Calculated properties

formula  case  theory  remark  NQCC C_Q for Ga-71 [MHz]  EFG asymmetry parameter η
low-density amorphous structure of InGaZnO<sub>4</sub> at 5.24 grams per cubic centimetre  Ga atom (neighbours O at 1.82, 1.84 and 1.87 Å; H at 1.61 Å; nearest metal Ga at 3.04 Å; 1.61 Å from the defect) at an O vacancy holding two H (charge 0; as two H on metals; the missing O was bonded to 2 In and 1 Ga; nearest metals Ga at 1.8 Å, In at 2.3 Å, In at 2.4 Å, Ga at 3.2 Å and Ga at 3.4 Å)  LAK on r²SCAN geometries  such values missed their lab check; a learned potential made the glass  12.4  0.22